Computed values

Compound	Case	Method	Remark	Result
wurtzite Al0.75Sc0.25N with Ga on 16.7% of the cation sites	stress-free, one quasi-random Al28Sc12Ga8N48 cell	r²SCAN+rVV10	-	mean net Bader charge of Al 2.49 e; mean net Bader charge of Ga 1.65 e; mean net Bader charge of Sc 1.89 e; mean net Bader charge of N -2.20 e
CH3C adsorbed on N/Ti-terminated TiN(100)	slab cell with a surface area of 1.07 nm²	rev-vdW-DF2	-	work function at a coverage of 4.7 per nm² 3.36 eV; average net Bader charge on each adsorbate at 4.7 nm^-2 -0.23 e; work function at a coverage of 5.6 per nm² 3.41 eV; average net Bader charge on each adsorbate at 5.6 nm^-2 -0.23 e; work function at a coverage of 6.5 per nm² 3.41 eV; average net Bader charge on each adsorbate at 6.5 nm^-2 -0.23 e
aqueous oxidation of the Ge-H bond of GeH(GeH3)2-H (a cluster model of germanium) by H2O2 with NH3	+3 explicit H2O, [preassociated etchant] = 1 M, one-step oxidation	B3LYP-D4/C-PCM	this method missed its lab check; B3LYP-D4 and ωB97M-V disagree, so the saddle may be misplaced; ωB97M-V's barriers for Ge and SiGe are far above those from measured etch rates	Gibbs free energy increase at 25 °C between the two points that define the ωB97M-V barrier 120.8 kJ mol⁻¹
gas-phase protolysis Ru(EtCp)(dmpd) + HCl → Ru(dmpd)Cl + EtCpH	EtCpH: 1-ethylcyclopentadiene, dmpd: 2,4-dimethylpentadienyl	ωB97X-D3(BJ)	-	entropy change from separated reactants to the transition state on the singlet potential energy surface at 298 K and 1 bar -151.2 J/(mol K); zero-point energy correction to the activation enthalpy from separated reactants (singlet pathway) 9.9 kJ mol⁻¹